DFT results

When a missing nitrogen atom near the interface of Al₀.₅Ga₀.₅N coherently grown on GaN(0001) (in Al₀.₅Ga₀.₅N, 3.5 Å from interface 1 (GaN (0001), Ga face, against Al₀.₅Ga₀.₅N), 2 Al + 2 Ga neighbours) is calculated with TASK (remark: one site in one model; shallow levels aren't counted), the equilibrium trap charge state with the Fermi level at Ev of GaN is 3 e and the most stable defect charge when the Fermi energy is at the bottom of the GaN conduction band is 0.00 e.
When Sn solute at the Σ7(321)[-111] STGB of fcc Rh (solute swapped for a Rh atom 2.4 Å from the plane of the boundary, one per 0.81 nm² of boundary area) is calculated with r²SCAN (remark: this method missed its lab check), the segregation energy relative to a substitutional site in bulk Rh (negative = favorable segregation) is -0.08 eV.
When a complex of calcium on the gallium site and beryllium on the gallium site in β-gallium(III) oxide (charge -1, spin 1/2, on the Ga site with 4 O at a mean 1.84 Å and the Ga site with 6 O at a mean 2.00 Å, about C1 symmetry, nucleus: Ga with 6 O at 1.92 to 2.08 Å, 4.0 Å from the atom with the most spin) is calculated with r2SCAN on HSE06 geometries (remark: the isotropic part lacks core polarization; in a test radical the isotropic part was over 25% off the all-electron value), the Fermi contact term for ⁶⁹Ga is -16.3 MHz and the axial hyperfine coupling constant b of ⁶⁹Ga (with A∥ = a + 2b) is 0.84 MHz.
We ran GGA-PBEsol on polar orthorhombic (Pca21) HfO2 with Y on 6.25% of the cation sites and Mo on 3.12% of the cation sites (stress-free, one quasi-random Hf29Y2MoO64 cell) and found that its mean static relative permittivity at constant strain is 23.7, its ε11^S (static, a = long axis) is 20.9, its ε22(0), electronic plus ionic, at fixed strain is 26.4 and its static dielectric constant along the polar c axis at fixed strain is 23.9.
When a single Ge adatom on bare InP(110) is calculated with transition-state theory on HSE06//r2SCAN+rVV10 with r2SCAN+rVV10's prefactor (remark: the same calculation in r2SCAN+rVV10 missed its lab check on barriers; the prefactor is assumed, and may be tenfold off), the per-path rate constant for hopping in the direction with the second-lowest barrier at 25 °C is 21 s⁻¹, the per-path rate constant for hopping in the direction with the second-lowest barrier at 100 °C is 3600 s⁻¹, the per-path rate constant for hopping in the direction with the second-lowest barrier at 250 °C is 1.3e+06 s⁻¹ and the per-path rate constant for hopping in the direction with the second-lowest barrier at 400 °C is 3.4e+07 s⁻¹.
We ran DD-PBE0 on HSE06 geometries on P on Si's site next to Sn on Si's site in α-quartz SiO2 (P3221) (charge 0, spin 1/2, about C1 symmetry, nucleus: Si with 4 O at 1.59 to 1.63 Å, 3.34 Å from the atom with the most spin) (remark: the isotropic part lacks core polarization) and found that its isotropic ²⁹Si hyperfine parameter A_iso is -16.3 MHz and its b(²⁹Si) (A∥ = a + 2b) is -1.07 MHz.
We ran HISS on iron on the silicon site in 3C-silicon carbide (net magnetization 2 μB (q = +2), 1 μB (q = +1)) (remark: the spin is unsure; such values missed their lab check) and found that its Eem^vert (e⁻ capture, initial q = +2) is 2.39 eV and its vertical optical transition energy for hole ionization at q = +2 is 0.37 eV.
When Fe on Ga's site near the interface of amorphous Al2O3 on amorphous InGa3Zn2O8 (0.4 Å into the amorphous InGa3Zn2O8 from interface 1, at a site bonded to 4 O) is calculated with HSE (remark: one site in one model; the glass itself may hold the carrier; includes a wider rearrangement of the stack; not converged with the cell's size; an unsure charge correction; includes rebonding), the vertical CTL (+1 → 0) referenced to the VBM of a-InGa₃Zn₂O₈ is 3.54 eV, the Franck-Condon relaxation energy in charge state 0 after the vertical transition from +1 is 1.63 eV and the ΔQ (+1/0) is 34.3 amu^½ Å.
When the ligand transfer O* + GeF4 → O-GeF3* + F*, which hands F to a top Mg atom (originally bonded to 5 O) on bare MgO(100) (1.41 nm² cell) is calculated with RPBE//r2SCAN+rVV10 (remark: not checked against measurements; a lower path may exist; the saddle may be that of another motion), the activation barrier relative to the adsorbed state is 1.66 eV, the ETS − E_separated reactants is 0.53 eV and the reverse reaction barrier is 0.04 eV.
We ran HSE06 ΔSCF on r2SCAN geometries on an O atom (neighbours Zn at 2.02 Å (which has 5 O), In at 2.18 Å (6 O), In at 2.25 Å (6 O), In at 2.25 Å (6 O)) in non-crystalline In–Ga–Zn oxide with [In]:[Ga]:[Zn] = 3:1:1 (pristine structure from quench run 7) (remark: not checked against measurements; a learned potential made the glass) and found that its O 1s core-level binding energy shift relative to the O average in the defect-free film is -0.30 eV.
When F impurity in the Σ27 (115)/[1-10] symmetrical tilt grain boundary of fcc Cu (1.00 nm² per solute atom) is calculated with GGA-PBEsol (remark: only its sign in r2SCAN was checked against measurements), the Rice-Wang strengthening energy per solute atom (positive = strengthening, negative = embrittling), solute left at its as-cleaved site is -1.76 eV.
When an O vacancy near the interface of amorphous SiO2 on β-Ga2O3(-201) (6.1 Å into the β-Ga2O3 from interface 2, at a site bonded to 4 Ga, Fermi level at the VBM of β-Ga2O3, against O2 molecules) is calculated with HSE (remark: one site in one model; not checked against measurements), the defect formation energy E_f for q = +1 is 1.79 eV and the defect formation energy E_f for q = 0 is 4.38 eV.
We ran PBEsol ΔSCF on r2SCAN+rVV10 geometries on an N atom (in NH2; bonded to 2 H, and to Ti of the surface) of the adsorbed product of the step NH3 → NH2* + H* (NH3 dissociates at a bond to H) on bare TiN(100) (coverage 0.86 per nm²) (remark: not checked against measurements; the program warned about the relaxation's electronic state; the product may have lower forms) and found that its EB(N 1s) + Φ(adsorbate-free surface) − EB(N 1s of N bonded to 3 H in gas-phase NH₃) is -5.26 eV.
When a single adatom of Sn at a step of type A (square microfacet) on Re(0001) is calculated with transition-state theory on r2SCAN+rVV10 (remark: this method missed its lab check on barriers), the rate constant k(25 °C) per path for hops along the step's lower edge is 110 s⁻¹, the rate constant k(100 °C) per path for hops along the step's lower edge is 14000 s⁻¹, the rate constant k(250 °C) per path for hops along the step's lower edge is 3.3e+06 s⁻¹ and the rate constant k(400 °C) per path for hops along the step's lower edge is 6.7e+07 s⁻¹.
When the reaction Ir(EtCp)(cod)* + O* → Ir(cod)* + cyclo[C(CH2CH3)(O)CHCHCHCH]* on Ir(211) (cod: 1,5-cyclooctadiene) is calculated with harmonic transition-state theory on RPBE//rev-vdW-DF2 (remark: the saddle is only one stage's, and another may be higher; the barrier may be far too high, as the path may not begin at the reactant's lowest pose; DFT didn't follow the whole path), the log10 of the site-normalized backward rate constant in s⁻¹ at unit coverages, 300 °C is -19.5.
When C on O's site next to Ti on Hf's site in HfZrO4 (Pc) (polar orthorhombic phase, Hf and Zr in alternate (001) planes, charge +1, spin 1/2, on the O site with 2 Hf and 1 Zr at a mean 2.11 Å, about C1 symmetry, nucleus: O with 1 C at 1.38 Å, 1 Ti at 1.98 Å and 1 Zr at 2.27 Å, 1.38 Å from the atom with the most spin) is calculated with HSE (remark: this charge is never the stable one), the principal component of A(¹⁷O) with the smallest absolute value is 7.27 MHz, the ¹⁷O HFC principal value Aii (second largest in magnitude) is 10.6 MHz, the oxygen-17 hyperfine interaction tensor eigenvalue farthest from zero is -70.0 MHz and the core-polarisation term of the isotropic ¹⁷O HFCC is 22.2 MHz.
When EtOH adsorbed on bare Ge(111), with adatoms and rest atoms (2×2) (coverage 0.60 per nm², intact) is calculated with RPBE-D3//r2SCAN+rVV10 (remark: the same calculation in r2SCAN+rVV10 missed its lab check), the electronic adsorption energy ΔE_ads, exothermic negative is -0.36 eV.
We ran rev-vdW-DF2 with HSE06 band edges on scandium on the zinc site in zinc-blende ZnTe (using elemental reference phases for the atomic chemical potentials) (remark: not checked against measurements) and found that its formation energy with the Fermi level at midgap is -0.50 eV and its preferred defect charge q with the electron chemical potential at mid-gap is 1 e.
We ran optB88-vdW//rev-vdW-DF2 on monatomic chlorine adsorbed on the Si-terminated (112) facet of tetragonal-phase WSi₂ after adsorption of 18.5 tungsten atoms per square nanometer (cell cross-section 1.24 nm^2) (remark: the same calculation in rev-vdW-DF2 missed its lab check on clean surfaces; the layer is metastable) and found that its adsorbate binding energy (negative = attractive) is -5.06 eV and its E_ads − E_ads(clean surface), positive if weaker is -1.26 eV.
We ran HSE on a complex of an oxygen-site vacancy and titanium on the hafnium site in tetragonal hafnium orthosilicate (I4₁/amd, tetragonal) (charge +1, spin 1/2, about Cs symmetry, nucleus: O with 1 Si at 1.62 Å, 1 Ti at 2.07 Å and 1 Hf at 2.29 Å, 2.07 Å from the atom with the most spin, mean of 2 alike) (remark: the sign means little, as η is near 1) and found that its ¹⁷O quadrupole coupling constant is -3.05 MHz and its nuclear quadrupole coupling asymmetry η is 0.96.
When the etch step F(g) → F (on its neighbour Si), with the surface's Si-Si (the named bond) parted (the first reaction of F• near the Si-Si dimer bond of (*Si)2(*SiCl)SiCl) on dimer-reconstructed Si(100)-(2×1) surface with each dimer atom capped by one Cl (1.18 nm^2 surface supercell) is calculated with r2SCAN+rVV10 (remark: not checked against measurements), the reaction energy with the separated reactants as the zero of energy is -3.79 eV.
When boron interstitial migration in hexagonal molybdenum phosphide (P-6m2, hexagonal) is calculated with r2SCAN+rVV10 on rescaled r2SCAN geometries (remark: not checked against measurements), the activation barrier for 3D migration neglecting zero-point vibrational energy is 1.71 eV and the activation energy for three-dimensional migration including r2SCAN zero-point energy is 1.72 eV.
When an O atom (bonded to 1 In and 3 Zn at 1.99 to 2.11 Å) in a-InZnO (In:Zn = 1:2) (pristine structure from quench run 4) is calculated with r2SCAN with semicore states (remark: such values missed their lab check; a learned potential made the glass; the sign means little, as η is near 1), the ¹⁷O quadrupolar coupling constant C_Q is 2.64 MHz.
When CH₃CH₂OH* → CH₃CH₂O* + H* on ethylbenzene-precovered Mo(110) (1.7 molecules/nm²) (1.75 nm² cell, PhEt: ethylbenzene) is calculated with rev-vdW-DF2 (remark: this method missed its lab check on clean surfaces' barriers; the search may have missed a lower arrangement of the layer; the clean surface's cell may differ in width), the ETS(covered) − ETS(clean), both relative to the gas phase is 0.11 eV.